Calculated properties

a free-standing (010) film of 12 cation layers cut from θ (C2/m) Al2O3, indexed on a 11.8 × 2.9 × 5.6 Å cell, bare | one-shot HSE06 on r²SCAN+rVV10 orbitals and geometries (remark: not checked against measurements) | specific surface energy (mean of both faces) 1.87 J/m² | energy relative to the bulk α (corundum, R-3c) phase 356.6 meV per cation | energy of the crystal that it was cut from relative to the bulk α (corundum, R-3c) phase 45.1 meV per cation